Calculated properties

Calculations on monoclinic erbium oxide hydroxide with r²SCAN yield a valence-band separation E$_{v1}$ − E$_{v2}$ of 0.38 eV. Calculations on monoclinic potassium lithium yttrium fluoride (P2$_1$/c, #14) with r²SCAN yield a valence-band separation E$_{v1}$ − E$_{v2}$ of 0.00 eV. With r²SCAN, we obtain for mullite-type Al$_2$Ga$_2$Bi$_2$O$_9$ a valence-band separation E$_{v1}$ − E$_{v2}$ of 0.00 eV. Calculations on orthorhombic ordered TlI$_{0.5}$Br$_{1.5}$ (Ibam, #72) with r2SCAN+rVV10 yield a valence-band separation E$_{v1}$ − E$_{v2}$ of 0.11 eV.